Simulation summary

* V_O in a-In-Ga-Zn-O (In:Ga:Zn = 2:1:2), mean over 3 sites with 3 In around the O site, Fermi level at the conduction band minimum, against ½O2: HSE06 (remark: a learned potential made the glass; not checked against measurements) ΔE_f (charge +2) 3.20 eV
* amorphous indium gallium oxide (In:Ga = 2:1) with self-trapped holes forming a peroxide defect of charge +2, on atoms within a few Å of an O site at the top of the valence band, originally bonded to Ga at 1.82 Å, In at 2.11 Å, In at 2.25 Å, Fermi level at the conduction band minimum, against the perfect film: HSE06 (remark: a learned potential made the glass; not checked against measurements, and a related check on crystals missed; one site in one model) ΔE_f (charge +2) 2.88 eV
* adsorbed CH₃C(O)₂CHC(CH₃)O on Mo(111): RPBE//rev-vdW-DF2 (remark: the same calculation in rev-vdW-DF2 missed its lab check) ΔE_f (vs. CH₄(g), H₂O(g), H₂(g)) 4.55 eV
* SiC adsorbed on Ru/Si-terminated CsCl-type RuSi(110): optB88-vdW//rev-vdW-DF2 (remark: the same calculation in rev-vdW-DF2 missed its lab check) ΔE_f (vs. CH₄(g), SiH₄(g), H₂(g)) 1.94 eV
* adsorbed CHNC on Ir(111): RPBE//rev-vdW-DF2 (remark: the same calculation in rev-vdW-DF2 missed its lab check) ΔE_f (vs. CH₄(g), NH₃(g), H₂(g)) 4.32 eV
* a Ga vacancy near the interface of Al2O3 on GaN(0001), 3.4 Å into the GaN from interface 1, the Ga face, (0001), of GaN against Al2O3, at a site bonded to 4 N, Fermi level at the VBM of GaN, against α-Ga: r2SCAN (remark: one site in one model; not converged with the cell's size; not checked against measurements) ΔE_f, charge state -3 10.99 eV
* COH adsorbed on the Rh(111) surface precovered with 6.0 × 10^14 O atoms/cm², 1.01 nm² cell: r2SCAN+rVV10//rev-vdW-DF2 (remark: the same calculation in rev-vdW-DF2 missed its lab check on clean surfaces; the slab's lower magnetic state isn't used) ΔE_f (vs. CH₄(g), H₂O(g), H₂(g)) 1.02 eV, adsorption energy difference from the bare surface (positive if weaker) 0.12 eV
* adsorbed CHCHCCHCO on Cu(111): optB88-vdW//rev-vdW-DF2 (remark: the same calculation in rev-vdW-DF2 missed its lab check) ΔE_f (vs. CH₄(g), H₂O(g), H₂(g)) 7.94 eV
* surface-bound CCN on PtSi (011) in the b < a < c axis setting, Si-terminated: rev-vdW-DF2 (remark: this method missed its lab check) ΔE_f (vs. CH₄(g), NH₃(g), H₂(g)) 4.69 eV
* In on Hf's site near the interface of amorphous HfO2 on amorphous InGaZn4O7, 1.1 Å into the amorphous HfO2 from interface 1, at a site bonded to 7 O, Fermi level at the VBM of amorphous InGaZn4O7, against tetragonal In and hcp Hf: HISS (remark: one site in one model; a hybrid's energy for a metal is a doubtful reference; not checked against measurements) ΔE_f, charge state 0 8.51 eV, ΔE_f, charge state -1 9.57 eV
* amorphous indium zinc oxide (In:Zn = 2:1) with self-trapped holes forming a peroxide defect of charge +2, on atoms within a few Å of an O site at the top of the valence band, originally bonded to Zn at 1.90 Å, Zn at 2.06 Å, In at 2.19 Å, In at 2.34 Å, Fermi level at the conduction band minimum, against the perfect film: HSE06 (remark: a learned potential made the glass; not checked against measurements, and a related check on crystals missed; one site in one model) ΔE_f (charge +2) 2.04 eV
* adsorbed CH₂CHCHC on Ni(111): r2SCAN+rVV10//rev-vdW-DF2 (remark: the same calculation in rev-vdW-DF2 missed its lab check) formation energy relative to CH₄(g) and H₂(g) 4.27 eV
* vacant N site near the interface of SiO₂ on Si₃N₄, 5.8 Å into the amorphous Si3N4 from interface 1, at a site bonded to 3 Si, Fermi level at the VBM of amorphous Si3N4, against N2 molecules: r2SCAN (remark: one site in one model; includes a wider rearrangement of the stack; not converged with the cell's size; not checked against measurements) ΔE_f, charge state +3 2.44 eV
* Al(CH3CH(CH2)CH3)(CH2CHCH2) adsorbed on Al/Co-terminated CoAl(110): RPBE//rev-vdW-DF2 (remark: the same calculation in rev-vdW-DF2 missed its lab check) formation energy referenced to solid Al and gas-phase CH₄ and H₂ 5.32 eV
* atomic H adsorbed on Si-terminated MnP-type RhSi(011) (axes b < a < c): rev-vdW-DF2 (remark: this method missed its lab check) reaction energy of formation from gaseous H₂ -0.29 eV
* adsorbed CH₂CHCHCH₂O on Ru(0001): rev-vdW-DF2 (remark: this method missed its lab check) ΔE_f (vs. CH₄(g), H₂O(g), H₂(g)) 2.64 eV
* CH₃CHC adsorbed on the Al-terminated (110) surface of γ-TiAl: rev-vdW-DF2 (remark: this method missed its lab check) formation energy relative to CH₄(g) and H₂(g) 2.54 eV
* surface-bound CH₃NC(CH₂)NCH₃ on IrSi (011) in the b < a < c axis setting, Si-terminated: RPBE//rev-vdW-DF2 (remark: the same calculation in rev-vdW-DF2 missed its lab check) ΔE_f (vs. CH₄(g), NH₃(g), H₂(g)) 5.61 eV
* interstitial H near the Si₃N₄/Si(001) interface, 0.2 Å into the Si from interface 2, bonded to 1 N at charge +1, bonded to 1 Si at charge -1, Fermi level at the VBM of Si, against H2 molecules: HISS (remark: one site in one model; its depth differs with its charge; not checked against measurements) ΔE_f, charge state +1 -1.72 eV
* an N vacancy near the interface of SiO2 on GaN(1-100), 1.8 Å into the GaN from interface 2, at a site bonded to 4 Ga, Fermi level at the VBM of GaN, against N2 molecules: HSE06 (remark: one site in one model; the defect moves or rebonds away from this site; not checked against measurements) ΔE_f, charge state +1 -0.71 eV
* HCO adsorbed on the (10-12) facet of TaSi₂ with Si as the terminating layer: r2SCAN+rVV10//rev-vdW-DF2 (remark: the same calculation in rev-vdW-DF2 missed its lab check) ΔE_f (vs. CH₄(g), H₂O(g), H₂(g)) 1.29 eV
* SiFCH₃ adsorbed on the (110) facet of Mo₃Si with Si as the terminating layer: optB88-vdW//rev-vdW-DF2 (remark: the same calculation in rev-vdW-DF2 missed its lab check) formation energy (gas-phase reference states: CH₄, SiH₄, HF, H₂) -1.69 eV
* oxygen vacancy in amorphous In–Zn–O (In:Zn = 1:5), mean over 11 sites with 4 Zn around the O site, Fermi level at the conduction band minimum, against ½O2: HSE06 (remark: a learned potential made the glass; not checked against measurements) ΔE_f (charge +2) 2.49 eV
* atomic P adsorbed on Ni-terminated δ-Ni2Si(100) (axes b < a < c): rev-vdW-DF2 (remark: this method missed its lab check; the surface itself rearranges) formation energy relative to PH₃(g) and H₂(g) -1.37 eV
* SiICH₂CHCH₂ adsorbed on the (111) facet of CoSi₂ with Si as the terminating layer: rev-vdW-DF2 (remark: this method missed its lab check) formation energy (gas-phase reference states: CH₄, SiH₄, HI, H₂) 0.86 eV
* CH₂C(C)CHCHC–ScSi(010) adsorption system (scandium/silicon surface termination, Miller indices in the c < a < b setting): RPBE//rev-vdW-DF2 (remark: the same calculation in rev-vdW-DF2 missed its lab check) formation energy relative to CH₄(g) and H₂(g) 8.58 eV
* CCHCHCC adsorbed on the Al/Ir termination of IrAl(110): r2SCAN+rVV10//rev-vdW-DF2 (remark: the same calculation in rev-vdW-DF2 missed its lab check) formation energy relative to CH₄(g) and H₂(g) 7.70 eV
* amorphous InGaZnO₄ containing an H_i defect, mean over 8 sites with 1 In + 1 Ga around the hydroxyl's O, Fermi level at the conduction band minimum, against ½H2: HSE06 (remark: a learned potential made the glass; not checked against measurements) ΔE_f (charge +1) -0.87 eV
* Ti(CH3CH(CH3)OH)(CH3CH(CH3)O)(NH2) adsorbed on N/Ti-terminated TiN(100): rev-vdW-DF2 (remark: this method missed its lab check) formation energy referenced to solid Ti and gas-phase CH₄, H₂O, NH₃ and H₂ 0.69 eV
* amorphous gallium zinc oxide (5:1 Ga:Zn) with one O replaced by N, at an O site originally bonded to Ga at 1.86 Å, Ga at 1.89 Å, Ga at 1.98 Å, Fermi level at the conduction band minimum, against ½N2 and ½O2: DD-PBE0 (remark: a learned potential made the glass; not checked against measurements, and a related check on crystals missed; a single hole may be bound too weakly; one site in one model; may include the glass's own relaxation) ΔE_f (charge 0) 4.44 eV
* a Si vacancy near the interface of Si4O5N2 on Si(001), 3.3 Å into the Si from interface 2, at a site bonded to 4 Si, Fermi level at the VBM of Si, against Si: HISS (remark: one site in one model; includes a wider rearrangement of the stack; probably a metastable form; not converged with the cell's size; not checked against measurements) ΔE_f, charge state 0 3.81 eV
* atomic H adsorbed on Al/Ni-terminated NiAl(110) precovered with 4.3 CN per nm², 0.94 nm² cell: optB88-vdW//rev-vdW-DF2 (remark: the same calculation in rev-vdW-DF2 missed its lab check on clean surfaces; the search may have missed a lower arrangement of the layer) reaction energy of formation from gaseous H₂ -0.21 eV, adsorption energy difference from the bare surface (positive if weaker) 0.04 eV